| Formula | Symmetry | System | Functional | Shear modulus of elasticity [GPa] | E-modulus [GPa] |
|---|---|---|---|---|---|
| Co5 Fe4 | I4/mmm | - | r2SCAN+rVV10 | 125 | 312 |
| Au1 Se2 Sn3 | P-3m1 | - | r2SCAN+rVV10 | 22 | 59 |
| Al5 Hf2 Zn1 | Pbam | - | DFT (r2SCAN) | 81 | 196 |
| Be5 Ti4 Zr1 | P4/mmm | - | DFT (r2SCAN) | 80 | 197 |
| Cu4 Se3 Te1 | Pmn2_1 | - | r2SCAN+rVV10 | 12 | 35 |
| Cu8 Ir8 O48 Sn1 Sr15 | P1 | - | r2SCAN+U | 49 | 131 |
| Sr2CeO4 | Pbam | - | DFT (r2SCAN) | 50 | 129 |
| Ag2CdSiTe4 | I-42m | no spin | r2SCAN+rVV10 | 13.9 | 38.1 |
| Y3ThO6 | P21/m | - | DFT (r2SCAN) | 70 | 184 |
| VW4Mo4 | Fmmm | - | DFT (r2SCAN) | 137 | 354 |
| EuMgPd | Pnma | - | DFT (r2SCAN) | 23 | 59 |
| Li8 Nb1 O6 | P-1 | - | DFT (r2SCAN) | 67 | 166 |